Crystal & Space group & Case & Method & Adsorption energy of H by RPBE [eV] \\
\hline
Hf12TlC8Sb8(0001) surface & R-3m & slab: large & RPBE & 0.99 \\